{"formula": "monoclinic Ag₂Cu₃Al (001)", "sg": "P2/m, No. 10", "case": "13.1 Å thick film", "xc": "LDA", "average DOS within approximately ±0.2 eV of the Fermi level [states/eV per atom]": 0.286}
{"formula": "tetragonal CrNi₂", "sg": "I4/mmm, No. 139", "xc": "HSE06", "average DOS within approximately ±0.2 eV of the Fermi level [states/eV per atom]": 0.715, "Fermi velocity averaged over the Fermi surface [10⁵ m/s]": 4.387}
{"formula": "tetragonal Ta₂MoPd (110)", "sg": "P4/mmm, No. 123", "case": "11.4 Å thick film", "xc": "HSE06", "remark": "doubtful", "average DOS within approximately ±0.2 eV of the Fermi level [states/eV per atom]": 0.546}
{"formula": "tetragonal AgCu₂ (110)", "sg": "I4/mmm, No. 139", "case": "5.7 Å thick film", "xc": "HSE06", "average DOS within approximately ±0.2 eV of the Fermi level [states/eV per atom]": 0.264}